Calculated properties

At the DFT-PBEsol level, ZrSc2Pt3Pd3In3 in Imm2 (-1% biaxial strain in the (100) plane) shows a density of states within about 0.4 eV of the Fermi level of 0.512 states/eV per atom, an energy relative to the unstrained cell of 2.604 meV/atom and a mean in-plane stress, positive in tension of -2.496 GPa.
According to BEEF-vdW, Sc3Ir3Rh3AlGa2 in Imm2 has a density of states within about 0.4 eV of the Fermi level of 0.279 states/eV per atom and an energy of mixing from ScIrRhGa and ScIrRhAl in the F-43m structure of -1.127 meV/atom.